Calculated properties

[r2SCAN] amorphous InGaZnO4 (cooled at 270 K/ps), O atom (bonded to 4 In; 3.72 Å from the defect) at interstitial H (charge +1; as a hydroxyl; nearest metals Zn at 2.4 Å, Zn at 2.5 Å, Ga at 2.6 Å, In at 2.8 Å and Zn at 2.8 Å) (remark: not checked against measurements; a learned potential made the glass; includes a lasting rearrangement of the glass; without the cell's charged background, about 0.2 eV higher per unit of positive charge; with the core hole its sign may differ): initial-state O 1s binding-energy shift (relative to its element's mean in the defect-free film) = 0.20 eV, initial-state O 1s binding-energy shift (relative to the same atom without the defect) = 0.06 eV